Calculated properties

Formula  Space group  Case  Functional  Remark  ΔE_sub [eV]
Yb5Cu2Cd  Fmmm  Hf on the Yb site (3-fold site), 1 of 20 replaced  HSE06 hybrid DFT  doubtful: it includes the strain energy of another functional's geometry  1.6
Sr2Pd5Au5  Pmmm  In on the Au site (12-fold site), 1 of 10 replaced  PET-OMAD-S (machine-learned potential)  -  -0.5
SrSi7P10  P1  Se on the P site (site 3 of 10), 1 of 20 replaced  SCAN+rVV10  doubtful: it includes the strain energy of another functional's geometry  0.8
Au2Ag  I4/mmm  Cd on the Ag site, 1 of 9 replaced  r2SCAN meta-GGA  -  -0.3
antiperovskite Fe3ZnC  -  Au on the Zn site, 1 of 8 replaced  MACE-MPA-0 (machine-learned potential)  -  0.5
Ta3Ru  Pm-3n  Fe on the Ru site, 1 of 8 replaced  MACE-MPA-0 (machine-learned potential)  -  0.8
Ti5Cu  Cmmm  Pt on the Cu site, 1 of 6 replaced  DFT (PBEsol)  -  -1.9
B-Ta2O5  -  Sb on the Ta site, 1 of 8 replaced  PET-OMat-S (machine-learned potential)  -  5.5
Y2Sc3AlN6  C2  Zr on the Sc site (site 2 of 3), 1 of 12 replaced  r2SCAN meta-GGA  -  0.0
HfPd9Sn2  P4/mmm  Bi on the Sn site, 1 of 4 replaced  MACE-MPA-0 (machine-learned potential)  -  1.1
SrCu2O2  I41/amd  Ag on the Cu site, 1 of 12 replaced  r²SCAN+SOC  doubtful: it includes the strain energy of another functional's geometry  0.6
Au7In6Sn2  R3  Zn on the In site (11-fold site), 1 of 12 replaced  r²SCAN+SOC  doubtful: it includes the strain energy of another functional's geometry  0.0
In3NPAs  Cm  O on the P site (site 1 of 2), 1 of 6 replaced  MACE-MPA-0 (machine-learned potential)  -  -1.8
ZrNb3C3  R3m  Hf on the Zr site, 1 of 4 replaced  r²SCAN+SOC  -  -0.1
Bi2Sb2STe5  P-1  P substituting for Sb, 1 in 6  HSE06+D3(BJ)  -  1.0
Y2Pt3ZnGa4  C222  Au substituting for Pt (4-fold site), 1 in 9  r2SCAN meta-GGA  -  0.8
Y2RhNi3Ga4  C222  Fe on the Ni site (4-fold site), 1 of 9 replaced  r2SCAN meta-GGA  -  0.8
B1 ScSe  -  C on the Se site, 1 of 16 replaced  DFT (PBEsol)  -  1.4
n = 2 Ruddlesden–Popper Sr3Ti2O7  -  Cd on the Ti site, 1 of 8 replaced  r2SCAN meta-GGA  -  10.8
TiNb4WC4  P-1  Mg substituting for Ti, 1 in 4  DFT (PBEsol)  -  3.0
NiAs-type TiSe  P63/mmc  I substituting for Se, 1 in 18  DFT (PBEsol)  -  2.1
magnetite (Fe3O4)  -  Br on the O site, 1 of 16 replaced  r2SCAN meta-GGA  -  3.1
Sn4GeSe10  P-3m1  V substituting for Sn (site 2 of 2), 1 in 12  DFT-LDA  doubtful: it includes the strain energy of another functional's geometry  -0.6
HfNb3WC5  R3m  vanadium on the Hf site, 1 of 4 replaced  HSE06 hybrid DFT  doubtful: the cells may differ in a second way, such as a distortion that only some of them made, so their differences needn't come from the stated change  1.7